Simulation summary

Within Boltzmann equation in r²SCAN, Lu2O2(O2) (space group C2/m) is found to have a Wigner coherence term as a fraction of the total lattice thermal conductivity at room temperature (r2SCAN, Boltzmann transport) of 0.75 %, a ratio of maximum to minimum directional lattice thermal conductivity at room temperature from the Boltzmann transport equation with the r2SCAN functional of 1.25, a smallest principal value of the lattice thermal conductivity tensor at room temperature calculated with the r²SCAN functional of 18.1 W m⁻¹ K⁻¹, an average relative linewidth ⟨Γ/ω⟩ at room temperature from the r2SCAN phonon Boltzmann equation of 1.12 % and an average lattice thermal conductivity at room temperature from the Boltzmann transport equation with r2SCAN of 20.81 W m⁻¹ K⁻¹.